Calculated properties

Compound & System & Functional & Remark & Result \\
\hline
S + Rb system (two neutral atoms in free space) & lowest-energy state found, with respect to the isolated atoms & scalar-relativistic CCSD(T) & not checked against measurements & E$_{int}$ at R = 1.1 Å 82.28 eV; E$_{int}$ at R = 1.2 Å 54.25 eV; E$_{int}$ at R = 1.3 Å 35.95 eV; E$_{int}$ at R = 1.4 Å 24.11 eV; E$_{int}$ at R = 1.5 Å 16.48 eV; E$_{int}$ at R = 1.6 Å 11.43 eV \\
V + Hf system (two neutral atoms in free space) & lowest-energy state found, with respect to the isolated atoms & scalar-relativistic r2SCAN & not checked against measurements; r2SCAN's free V atom has a configuration that isn't the lowest in CCSD(T); lacks spin-orbit coupling, which matters here & E$_{int}$ at R = 1.6 Å 2.948 eV; E$_{int}$ at R = 1.8 Å -0.866 eV; E$_{int}$ at R = 2 Å -1.806 eV \\
neutral Pt atom interacting with a second neutral Pt atom in vacuum & lowest-energy state found, with respect to the isolated atoms & scalar-relativistic CCSD(T) & not checked against measurements; lacks spin-orbit coupling, which matters here & E$_{int}$ at R = 2 Å -1.249 eV; E$_{int}$ at R = 2.2 Å -2.907 eV \\
Ir + Hg system (two neutral atoms in free space) & lowest-energy state found, with respect to the isolated atoms & scalar-relativistic PBE0 & not checked against measurements & E$_{int}$ at R = 1 Å 348.8 eV; E$_{int}$ at R = 1.1 Å 221.4 eV \\